{"compound": "NbRh2Cu", "space_group": "Fm-3m", "method": "DFT (PBEsol)", "lowest Γ-point phonon frequency excluding acoustic modes (imaginary reported as negative) [cm^-1]": 179.3}
{"compound": "RbNaS", "space_group": "P4/nmm, tetragonal", "method": "r2SCAN meta-GGA", "computed Eg^dir [eV]": 3.067}
{"compound": "MgCu4P2", "space_group": "P42/mnm, tetragonal", "method": "DFT (PBEsol)", "volume per atom [Å³ per atom]": 13}
{"compound": "Pb2Zn2SSe3", "space_group": "R3m, rhombohedral", "method": "r2SCAN meta-GGA", "volume per atom [Å³ per atom]": 29}